{"formula": "BIn₂P₃", "sg": "I4̄m2", "xc": "DFT (r2SCAN)", "calculated band gap Eg [eV]": 0.48}
{"formula": "Cs₂Se₃Ti", "sg": "Cmcm", "case": "+2% biaxial strain in the (010) plane, other dimensions held", "xc": "LAK", "calculated band gap Eg [eV]": 1.55}
{"formula": "AgAl₇", "sg": "Pmmm", "xc": "DFT (r2SCAN)", "average volume per atom [Å3/atom]": 16.2}
{"formula": "O₈Sc₄Sn", "sg": "C2/m", "xc": "DFT (PBEsol)", "bulk modulus [GPa]": 114}
{"formula": "Nb2RuAl3", "sg": "R-3m", "xc": "DFT (PBEsol)", "bulk modulus [GPa]": 177}
{"formula": "NbCo4Al", "sg": "F-43m", "xc": "MACE-MPA-0 (machine-learned potential)", "polycrystalline P-wave velocity [km/s]": 6.044, "transverse sound velocity vt of the polycrystalline aggregate [km/s]": 2.931, "elastic-constant Debye temperature TD [K]": 426.2}
{"formula": "AsBi₂PSc₄", "sg": "P2/m", "xc": "hybrid DFT (HSE06)", "elastic-constant Debye temperature TD [K]": 315.9}
{"formula": "CdHgO₂", "sg": "Pmmn", "xc": "optB88-vdW", "DOS within ~0.4 eV of EF [states/eV per atom]": 0.334}
{"formula": "HfO₅Y₂", "sg": "Cmcm", "xc": "DFT (r2SCAN)", "remark": "without LO-TO splitting", "top zone-centre optical mode [cm⁻¹]": 715}
{"formula": "EuMn2As2", "sg": "P-3m1", "xc": "hybrid DFT (HSE06)", "remark": "not the ground state", "DOS within ~0.2 eV of EF [states/eV per atom]": 0.053, "spin polarization near the Fermi level [%]": -34.53, "maximum local spin moment [μ_B]": 7.046}
{"formula": "BaIrRhC2", "sg": "I-4m2", "xc": "hybrid DFT (HSE06)", "calculated band gap Eg [eV]": 0.00}
{"formula": "Ba₂BiO₂SbTe₃", "sg": "Cm", "xc": "DFT (PBEsol)", "remark": "doubtful", "electron effective mass m* [m₀]": 0.24}